Computed values

- TaTi4N4 in I4/m, #87: r2SCAN+rVV10 E_form -1.8 eV atom⁻¹
- VNi47Ge16 in I4/mmm: r²SCAN E_form -0.2 eV atom⁻¹
- Pd5Fe in Cmmm, #65: r²SCAN E_form -0.1 eV atom⁻¹
- SnHgTl2Te4 in I-42m, #121: r2SCAN+rVV10 E_form -0.3 eV atom⁻¹
- BiInTe in Pnma: HSE E_form -0.3 eV atom⁻¹
- Ga16BiAs11P4 in I-42m: r2SCANh E_form -0.4 eV atom⁻¹
- Zn8Ni4Na in I4/mmm, #139: r²SCAN E_form -0.2 eV atom⁻¹
- NiSiO3 in R-3, #148: r2SCAN+U+rVV10 E_form -2.3 eV atom⁻¹
- CeAgZnAs2 in P3m1: r2SCAN+rVV10 E_form -0.8 eV atom⁻¹
- ordered AgIn0.5Ga0.5O2 in P-3m1, #164: HSE E_form -1.1 eV atom⁻¹
- IrTm in Pm-3m, #221: r²SCAN E_form -1.0 eV atom⁻¹
- GaNiLa2Si2 in Pmm2, #25: r²SCAN E_form -0.8 eV atom⁻¹
- 10H-SiC in P3m1: HSE E_form -0.3 eV atom⁻¹ [expt.: SiC (phase not stated): formation enthalpy = -65.3 kJ/mol (298 K, marked uncertain)]
- InScY2 in P21/m, #11: r²SCAN E_form -0.3 eV atom⁻¹
- Ga12BaO19 in P63mc, #186: r²SCAN E_form -2.2 eV atom⁻¹
- Bi4Ti in P4/mcc, #124: r2SCAN+rVV10 E_form -0.1 eV atom⁻¹
- YAlSe3 in P21/c: r²SCAN E_form -1.6 eV atom⁻¹
- Rh5VMg2B2 in P4/mbm, #127: r2SCAN+rVV10 E_form -0.6 eV atom⁻¹
- Pb2Pd21P6 in Fm-3m, #225: OFR2 E_form -0.5 eV atom⁻¹
- Ga2Ta in P63/mmc, #194: r²SCAN E_form 0.0 eV atom⁻¹
- Cd2MgS3 in Cmc21, #36: r2SCAN+rVV10 E_form -1.1 eV atom⁻¹
- Sn2Ca3O7 in Cmc21, #36: HSE E_form -2.4 eV atom⁻¹
- Hg2Ge2AsP3 in C2: HSE E_form 0.0 eV atom⁻¹
- ZnCa7F16 in Fm-3m, #225, no spin: PBE0 E_form -3.9 eV atom⁻¹
- MgCdTeSe in R3m: r²SCAN E_form -1.0 eV atom⁻¹
- Pt3Pd5 in R-3m, #166: r²SCAN E_form 0.0 eV atom⁻¹
- SnRbIO6 in P6322, #182: r²SCAN E_form -1.2 eV atom⁻¹
- La4C in Pm-3m, #221: r²SCAN E_form 0.0 eV atom⁻¹
- GaBi3Si6O18 in P3, #143: r2SCANh E_form -2.4 eV atom⁻¹
- Cs3BP2 in C2/c, #15: r²SCAN E_form -0.6 eV atom⁻¹
- Zn2Pd2Ba in I4/mmm, #139: r²SCAN E_form -0.5 eV atom⁻¹
- wollastonite (CaSiO3) in P-1: HSE E_form -3.1 eV atom⁻¹ [expt.: formation enthalpy = -1630 kJ/mol (wollastonite, 298 K, derived from reaction equilibria, phase equilibrium experiments)]